Simulation summary

According to DFT (r2SCAN), orthorhombic Sc3Au4Si4 in Immm, no. 71 has an average net Bader charge per Sc atom of 1.60 e, an average net Bader charge per Au atom of -1.10 e and an average net Bader charge per Si atom of -0.10 e.

At the DFT (r2SCAN) level, tetragonal HfZrBi in I4mm, no. 107 shows an average net Bader charge per Hf atom of 0.43 e, an average net Bader charge per Zr atom of 0.74 e and an average net Bader charge per Bi atom of -1.17 e.

At the r2SCAN+rVV10 level, triclinic C15H15NO4 in P-1, no. 2 shows an average net Bader charge per C atom of 0.26 e, an average net Bader charge per H atom of 0.15 e, an average net Bader charge per O atom of -1.21 e and an average net Bader charge per N atom of -1.25 e.

According to DFT (r2SCAN), cubic Ba2MnTaS6 in Fm-3m, no. 225 has an average net Bader charge per Ba atom of 1.55 e, an average net Bader charge per Mn atom of 1.36 e, an average net Bader charge per Ta atom of 2.20 e and an average net Bader charge per S atom of -1.11 e.

At the DFT (r2SCAN) level, orthorhombic TiV2Co in Immm, no. 71 shows an average net Bader charge per Ti atom of 1.15 e, an average net Bader charge per V atom of 0.15 e and an average net Bader charge per Co atom of -1.45 e.

At the DFT (r2SCAN) level, cubic Er3Cu3Sb4 in I-43d, no. 220 shows an average net Bader charge per Er atom of 1.65 e, an average net Bader charge per Cu atom of -0.50 e and an average net Bader charge per Sb atom of -0.86 e.

At the DFT (r2SCAN) level, orthorhombic Er2Nb3Ge4 in Pnma, no. 62 shows an average net Bader charge per Er atom of 1.49 e, an average net Bader charge per Nb atom of 0.77 e and an average net Bader charge per Ge atom of -1.32 e.

According to DFT (r2SCAN), orthorhombic Sc2Pd5Au in Pbam, no. 55 has an average net Bader charge per Sc atom of 1.67 e, an average net Bader charge per Pd atom of -0.53 e and an average net Bader charge per Au atom of -0.67 e.

According to DFT (r2SCAN), orthorhombic YZnAl in Ima2, no. 46 has an average net Bader charge per Y atom of 1.53 e, an average net Bader charge per Zn atom of -0.94 e and an average net Bader charge per Al atom of -0.60 e.

At the DFT (r2SCAN) level, orthorhombic Sr2CuZrS5 in Cmc21, no. 36 shows an average net Bader charge per Sr atom of 1.54 e, an average net Bader charge per Cu atom of 0.58 e, an average net Bader charge per Zr atom of 2.20 e and an average net Bader charge per S atom of -1.17 e.

According to r2SCAN+U+rVV10, monoclinic FeAmI6 in C2/m, no. 12 has an average net Bader charge per Fe atom of 1.04 e, an average net Bader charge per Am atom of 1.64 e and an average net Bader charge per I atom of -0.45 e.

At the DFT (r2SCAN) level, cubic gadolinium dodecaboride in Fm-3m, no. 225 shows an average net Bader charge per Gd atom of 1.73 e and an average net Bader charge per B atom of -0.14 e.